DFT results

monoclinic ordered Sn₀.₅Ge₀.₅S₀.₂₅Se₀.₇₅ (Pm) (under an applied pressure of 2 GPa) was studied in rev-vdW-DF2, where its mean atomic volume equals 23.4 Å^3/atom.

orthorhombic ordered Cd₀.₅Zn₀.₅SnO₂ (Pmm2) (under an applied pressure of 6 GPa) was studied in DFT (LDA), where its density of states N(E) averaged over approximately E_F ± 0.2 eV equals 0.120 states/eV per atom.

pyrochlore lutetium hafnate (Fd3̄m) was studied in MACE-MPA-0 (machine-learned potential), where its B_0 equals 193 GPa.

Ga4AlP2As3 (R3m) (-0.5% biaxial strain in the (0001) plane) was studied in GFN1-xTB (tight binding), where its mean atomic volume equals 22.9 Å^3/atom.

ScAlO3 (I4/mcm) was studied in DFT (r2SCAN), where its calculated lowest direct band-gap energy E_dir equals 3.197 eV.

monoclinic Cd₂InVO₆ (C2/m) was studied in DFT (LDA) (remark: doubtful: it includes the strain energy of another functional's geometry), where its E_f equals -1.77 eV atom⁻¹.

CdGeNSb (P3m1) (on the lattice of CdTiNSb) was studied in DFT-PBE, where its lowest ω_opt(Γ) (< 0 if imaginary) equals 51.06 cm^-1.

orthorhombic NiTl₂O₄ (Pnma) was studied in PBE+U, where its E_f equals -0.86 eV atom⁻¹.